HSE predicts that the V_{In}–Mo_{In} center in c-In2O3 (charge +1, spin 1/2, on the In site with 6 O at a mean 2.18 Å and the In site with 6 O at a mean 2.19 Å, about C1 symmetry, nucleus: In with 6 O at 2.11 to 2.22 Å, 2.16 Å from the atom with the most spin) (remark: this charge is never the stable one; the isotropic part lacks core polarization) has an isotropic hyperfine coupling constant a_iso for ¹¹⁵In of -123 MHz and an axial component of the ¹¹⁵In hyperfine tensor, (A∥ − a_iso)/2 of -2.01 MHz.
HSE gives the As_{In} defect in InP (charge +1, spin 1/2, about Td symmetry, nucleus: In with 4 P at 2.55 to 2.56 Å, 4.93 Å from the atom with the most spin, mean of 6 alike) (remark: the isotropic part lacks core polarization) an isotropic hyperfine coupling constant a_iso for ¹¹⁵In of 4.09 MHz and an axial component of the ¹¹⁵In hyperfine tensor, (A∥ − a_iso)/2 of 0.12 MHz.